Simulation summary

transition-state theory on r2SCAN+rVV10 run on a-SiO₂ with an OH site density of 4.1 sites/nm², MoCl5 adsorbed on a full inhibitor layer of (dimethylamino)trimethylsilane (bound by SiMe3(NMe2) + H* → SiC3H9* + C2H7N; 2.8 per nm²), less one molecule per cell,, 1.45 nm² supercell, gas pressure 10 Pa (remark: not checked against measurements; one patch of a glass that a learned potential made; the slab has a lower form; with estimated vibrations) finished: log10 θ_mol,eq (fractional, non-reactive) at 400 °C = -8.6